Computed values

## Ag₂AlGaTe₄ [I4̄, #82]
PBEsol results
average electron effective mass: 0.07 m_e

## LiAgHgBr₄ [I4̄, #82]
LDA results
average electron effective mass: 0.25 m_e

## K₄Ca₄As₃P [I4mm, #107]
PBEsol results
average electron effective mass: 0.25 m_e

## Na₅HCl₄ [I4/mmm, #139]
WC results
average electron effective mass: 0.40 m_e